DFT results

At the r2SCAN+U level, Cr2 Ge3 Mn3 O12 (space group Ia-3d) shows a bulk modulus of 151 GPa.